Simulation summary

crystal & space group & functional & elastic constant (C11) [GPa] & elastic constant (C12) [GPa] & elastic constant (C13) [GPa] & elastic constant (C22) [GPa] & elastic constant (C23) [GPa] & elastic constant (C33) [GPa] \\
\hline
AgGa$_5$Al$_6$ & C2/m & r²SCAN & 102 & 63.0 & 71.9 & 94.3 & 70.0 & 90.2 \\
La$_2$IrGa$_2$ & C2/m & r²SCAN & 93.1 & 59.6 & 44.8 & 86.9 & 66.8 & 102 \\